Formula; Symmetry; System; Theory; Remark; Result
Ga1 In1 O4 Zn1; P2/m; aluminum–oxygen complex (Al_Zn–Oᵢ), Ga and Zn ordered in rows, charge -1, C1 symmetry, local vibrational mode: the 5th highest of 5 found about its light atoms, mostly of atoms other than the defect's O and Al; r2SCAN; "its lab check passed, but had no case like this; further local modes may be missing; may lie within the host's longitudinal optical band"; "ω_harm 737 1/cm; harmonic LVM frequency with the defect's ¹⁶O replaced by ¹⁸O 735 1/cm; harmonic frequency ω with an O atom 1.89 Å away from the defect's Al labeled as ¹⁸O instead of ¹⁶O 721 1/cm"
4H-SiC; P6₃mc; silicon–oxygen complex (Si_C–Oᵢ), 4H polytype, charge 0, C1 symmetry, local vibrational mode: the 3rd highest of 3 found about its light atoms, an asymmetric Si-Si-Si stretch, in a phonon gap; RPBE at r2SCAN's lattice; "its lab check passed, but had no case like this; the structure changed as it relaxed"; ω_harm 648 1/cm
Q³ α-cristobalite SiO₂(101) surface (4.9 SiOH nm⁻²); -; "band of the Si-O stretch of OH bonded to Si (mixed with the motion of the slab's own bonds; the lower in wavenumber of 2 such; one mode per cell) at the reacting site before the step O-Hf(C5H5)(NMe2)2* → O-HfH(C5H5)(NMe2)* + MeN=CH2 (earlier: HfCp(NMe2)3 binds at O-H and loses NMe2 as HNMe2), 1.6 nm² cell"; PBEsol; such values missed their lab check in r2SCAN+rVV10; harmonic vibrational wavenumber ν̃ 894 1/cm
Si (001) (2×1 phase, H-capped elsewhere); -; band of the antisymmetric C-H stretch of CH3 bonded to Ge (2 modes per cell) at the reacting site after the step SiH3CH3(g) → SiH3* + CH3* (at the two atoms of one dimer (bare Ge and bare Ge)), 2.4 nm² cell; rev-vdW-DF2; the product may have lower forms; intensity-weighted band center in the harmonic approximation 3034 1/cm
(0001)-oriented β-Si₃N₄ with 6.0 NH₂ and 6.0 NH surface species per nm²; -; "band of the twist of NH2 bonded to two Si (mixed with the Mo-N stretch of N bonded to Mo and Si; the higher in wavenumber of 2 such; one mode per cell) at the reacting site after the step N-MoF5* + NH3 → N-MoF4(NH2)* + HF (earlier: MoF6 binds at N-H and loses F as HF; one surface proton had also moved), 1.5 nm² cell"; rev-vdW-DF2; "such values missed their lab check in r2SCAN+rVV10; the product may have lower forms"; harmonic vibrational wavenumber ν̃ 1105 1/cm
gaseous SeOBr2⁻; -; doublet, anion of: dibromooxoselenium; ωB97X-D3(BJ); -; "harm. freq. (mode 1/6, ascending) 70 1/cm; harm. freq. (mode 2/6, ascending) 76 1/cm; harm. freq. (mode 3/6, ascending) 149 1/cm; harm. freq. (mode 4/6, ascending) 154 1/cm; harm. freq. (mode 5/6, ascending) 269 1/cm; harm. freq. (mode 6/6, ascending) 966 1/cm"
wurtzite AlN; P6₃mc; carbon–hydrogen complex (C_N–Hᵢ), charge 0, Cs symmetry, local vibrational mode: the only one, mainly a stretch of C-H; HSE06 at r2SCAN's lattice; -; ω_harm 3062 1/cm
hydroxylated monoclinic HfO2(001), with 7.6 bridging OH per nm²; -; band of the O-H stretch of weakly hydrogen-bonded OH bonded to two Hf (2 modes per cell) at the reacting site after the step O-H* + HfCl4 → O-HfCl3* + HCl, 1.1 nm² cell; PBEsol; "such values missed their lab check in r2SCAN+rVV10; the product may have lower forms"; intensity-weighted band center in the harmonic approximation 3593 1/cm
Ge(100)-(2×1) with coadsorbed OH and H (one pair per dimer, all OH along one edge of the dimer row); -; "band of the Hf-N stretch of N bonded to two C and Hf (mixed with the rock of CH3 bonded to N; skeletal bend at N bonded to two C and Hf; the 2nd highest in wavenumber of 3 such; one mode per cell) at the reacting site after the step O-H* + Hf(NEtMe)4 → O-Hf(NEtMe)3* + HNEtMe, 1.3 nm² cell"; r2SCAN+rVV10; the product may have lower forms; "harmonic vibrational wavenumber ν̃ 517 1/cm; harmonic vibrational frequency upon H-to-D isotopic substitution 463 1/cm"
sapphire (Al₂O₃); -; fluorine–hydrogen complex (F_O–Hᵢ), charge 0, C1 symmetry, local vibrational mode: the 2nd highest of 3; HSE06 at r2SCAN's lattice; -; harmonic wavenumber for a supercell of 80 lattice sites with single-k-point sampling 1360 1/cm
zircon-type HfSiO₄; -; hydrogen–hydrogen complex (Hᵢ–Hᵢ), charge 0, C2 symmetry, local vibrational mode: the highest of 2, mainly a stretch of H-H; RPBE at r2SCAN's lattice; -; ω_harm 4369 1/cm
MgO; Fm-3m; N on O's site next to interstitial H, charge 0, C3v symmetry, local vibrational mode: the 2nd highest of 2, a bend or wag of H across its bond to N, 2-fold degenerate; RPBE at r2SCAN's lattice; -; ω_harm 1211 1/cm
β-Ga2O3; C2/m; interstitial H next to interstitial O, charge -1, C1 but nearly Cs symmetry, local vibrational mode: the highest of 5, mainly a stretch of O-H; HSE06 at r2SCAN's lattice; rough, as the stretch pulls hard on its neighbours; ω_harm 2990 1/cm
hydroxylated monoclinic ZrO2(-111), with 4.5 bridging OH per nm²; -; "band of the skeletal bend at Zr bonded to Cl and six O (mixed with the Hf-O stretch of O bonded to Hf and two Zr; bend of OH bonded to Hf and Zr; one mode per cell) at the reacting site after the step O-H* + HfCl4 → O-HfCl3* + HCl, 1.3 nm² cell"; rev-vdW-DF2; "such values missed their lab check in r2SCAN+rVV10; the product may have lower forms"; harmonic vibrational wavenumber ν̃ 632 1/cm
gaseous BCl2I⁻; -; doublet, anion of: dichloroiodoborane; ωB97X-D3(BJ); -; "harm. freq. (mode 1/6, ascending) 158 1/cm; harm. freq. (mode 2/6, ascending) 163 1/cm; harm. freq. (mode 3/6, ascending) 279 1/cm; harm. freq. (mode 4/6, ascending) 424 1/cm; harm. freq. (mode 5/6, ascending) 645 1/cm; harm. freq. (mode 6/6, ascending) 737 1/cm"